Simulation summary

According to G0W0@ωB97X-D3(BJ)//ωB97X-D3(BJ), gaseous Cu(OH)(dmap) (name: (1-dimethylamino-2-propoxo)(hydroxo)copper) (remark: not checked against measurements) has a negative of the energy of occupied level 13 relative to vacuum, counted from the highest, degenerate levels grouped of 12.0 eV, a negative of the energy of occupied level 14 relative to vacuum, counted from the highest, degenerate levels grouped of 12.4 eV, a negative of the energy of occupied level 15 relative to vacuum, counted from the highest, degenerate levels grouped of 12.5 eV, a negative of the energy of occupied level 16 relative to vacuum, counted from the highest, degenerate levels grouped of 12.6 eV, a negative of the energy of occupied level 17 relative to vacuum, counted from the highest, degenerate levels grouped of 12.6 eV and a negative of the energy of occupied level 18 relative to vacuum, counted from the highest, degenerate levels grouped of 12.9 eV.

At the optB88-vdW//rev-vdW-DF2 level, the dissociation of adsorbed COH into adsorbed CO and H on the Hf/N-terminated HfN(100) surface (remark: the same calculation in rev-vdW-DF2 missed its lab check) shows a forward barrier Ea,fwd, referenced to the adsorbed reactant of 0.84 eV.